When TiCl₄ adsorbed on Al-terminated γ-TiAl(110) precovered with 8.8 H per nm² (1.37 nm² cell) is calculated with rev-vdW-DF2, the shortest bond from adsorbate Ti to surface Ti is 2.82 Å, the shortest bond from adsorbate Ti to surface Al is 2.88 Å, the shortest bond from adsorbate Cl to surface Al is 2.31 Å and the longest Ti-Cl bond length within the adsorbate is 2.48 Å.